Computed values

Bi$_2$Se$_3$ in Fddd, carriers: electrons
functional: HSE06 hybrid DFT
least vertical distance from the electrons' band to the next, near its edge, in HSE06, up to 5 eV: 0.00 eV

NaLiCa4Sb2O2 in P-4m2
functional: HSE06 hybrid DFT
least vertical distance from the electrons' band to the next, near its edge, in HSE06, up to 5 eV: 0.24 eV
mean mass of the heavier carrier in HSE06: 0.35 mₑ

GaSiTe in R$\bar{3}$m
functional: HSE06 hybrid DFT
least vertical distance from the electrons' band to the next, near its edge, in HSE06, up to 5 eV: 0.12 eV
limited density-of-states mass of the electrons in HSE06: 1.58 mₑ

CuHg2GaS4 in I-4
functional: HSE06 hybrid DFT
least vertical distance from the electrons' band to the next, near its edge, in HSE06, up to 5 eV: 2.22 eV